First-principles data

an isolated pair of neutral K and Mo atoms (lowest electronic state found, positive if the Mo end is positive) was studied in scalar-relativistic r²SCAN, where its dipole moment (0.6 Å apart) equals 1.58 D, its dipole moment (0.7 Å apart) equals 2.08 D, its dipole moment (0.8 Å apart) equals 3.47 D, its dipole moment (0.9 Å apart) equals 2.05 D, its dipole moment (1 Å apart) equals 0.16 D and its dipole moment (1.1 Å apart) equals 0.53 D. Within PBE0-D3(BJ), gaseous BBr3(NH3) is found to have a dipole moment of 5.76 D, a HOMO energy of -7.45 eV, a calculated HOMO-LUMO gap of 6.38 eV, a zero-point energy of 124.0 kJ/mol, a standard entropy at 298 K of 365 J/(mol K) and a harmonic wavenumber of the strongest infrared band of 977 cm-1. Within scalar-relativistic r²SCAN, an isolated neutral Al–Zr atom pair (lowest state found, a positive value means Zr is the positive end of the dipole) is found to have a dipole moment (1.1 Å apart) of 2.94 D, a dipole moment (1.2 Å apart) of 3.10 D, a dipole moment (1.3 Å apart) of 3.42 D, a dipole moment (1.4 Å apart) of 3.73 D, a dipole moment (1.5 Å apart) of 3.98 D and a dipole moment (1.6 Å apart) of 2.54 D. an isolated pair of neutral H and O atoms (lowest electronic state found, positive if the O end is positive) was studied in scalar-relativistic r²SCAN, where its dipole moment (0.05 Å apart) equals -0.07 D, its dipole moment (0.07 Å apart) equals -0.15 D, its dipole moment (0.1 Å apart) equals -0.31 D, its dipole moment (0.125 Å apart) equals -0.45 D, its dipole moment (0.15 Å apart) equals -0.59 D and its dipole moment (0.2 Å apart) equals -0.82 D. Within ωB97X-D3(BJ), gaseous W(HCOO)Cl5 is found to have a dipole moment of 0.98 D. Within PBE0-D3(BJ), gaseous Si(NMe2)3(OSiH3) is found to have a dipole moment of 1.16 D, a HOMO energy of -6.09 eV, a calculated HOMO-LUMO gap of 5.82 eV, a zero-point energy of 733.6 kJ/mol, a standard entropy at 298 K of 577 J/(mol K) and a harmonic wavenumber of the strongest infrared band of 1029 cm-1. Within PBE0-D3(BJ), gaseous MgCp(OH) is found to have a dipole moment of 1.39 D, a HOMO energy of -7.00 eV, a calculated HOMO-LUMO gap of 6.36 eV, a zero-point energy of 251.7 kJ/mol, a standard entropy at 298 K of 359 J/(mol K) and a harmonic wavenumber of the strongest infrared band of 815 cm-1. an isolated neutral O–Kr atom pair (lowest state found, a positive value means Kr is the positive end of the dipole) was studied in scalar-relativistic r²SCAN, where its dipole moment (2.8 Å apart) equals 0.41 D. an isolated neutral Al–Pd atom pair (lowest state found, a positive value means Pd is the positive end of the dipole) was studied in scalar-relativistic r²SCAN, where its dipole moment (0.2 Å apart) equals -0.74 D, its dipole moment (0.25 Å apart) equals -1.74 D, its dipole moment (0.3 Å apart) equals -2.56 D, its dipole moment (0.35 Å apart) equals -1.73 D, its dipole moment (0.4 Å apart) equals 0.00 D and its dipole moment (0.45 Å apart) equals 0.19 D. Within scalar-relativistic r²SCAN, an isolated neutral Si–Sn atom pair (lowest state found, a positive value means Sn is the positive end of the dipole) is found to have a dipole moment (0.7 Å apart) of -1.19 D, a dipole moment (0.8 Å apart) of -0.14 D, a dipole moment (0.9 Å apart) of 0.02 D, a dipole moment (1 Å apart) of 0.04 D, a dipole moment (1.1 Å apart) of 0.07 D and a dipole moment (1.2 Å apart) of 0.14 D. Within ωB97M-V without VV10//ωB97X-D3(BJ), gaseous SnMe3(NHMe) (name: trimethyl(methylamido)tin) is found to have a dipole moment of 0.96 D. Within ωB97X-D3(BJ), gaseous Rh(cyclo[CH2CH2CHCHCH2CHCHCH])Cp is found to have a dipole moment of 0.30 D. Within ωB97M-V without VV10//ωB97X-D3(BJ), gaseous Se(iPr)Cl (name: chloro(isopropyl)selenium) is found to have a dipole moment of 2.44 D. an isolated neutral Be–Zn atom pair (lowest state found, a positive value means Zn is the positive end of the dipole) was studied in scalar-relativistic r²SCAN, where its dipole moment (0.8 Å apart) equals -0.66 D, its dipole moment (0.9 Å apart) equals -0.45 D, its dipole moment (1 Å apart) equals -0.38 D, its dipole moment (1.1 Å apart) equals 0.68 D, its dipole moment (1.2 Å apart) equals 0.78 D and its dipole moment (1.3 Å apart) equals 0.84 D. an isolated pair of neutral N and Mg atoms (lowest electronic state found, positive if the Mg end is positive) was studied in scalar-relativistic r²SCAN, where its dipole moment (0.7 Å apart) equals 1.28 D, its dipole moment (0.8 Å apart) equals 1.28 D, its dipole moment (0.9 Å apart) equals 1.30 D, its dipole moment (1 Å apart) equals 1.49 D, its dipole moment (1.1 Å apart) equals 2.36 D and its dipole moment (1.2 Å apart) equals 3.95 D. Within ωB97M-V without VV10//ωB97X-D3(BJ), gaseous Ir(CO)(PF3) (name: carbonyl(trifluorophosphine)iridium) is found to have a dipole moment of 0.30 D.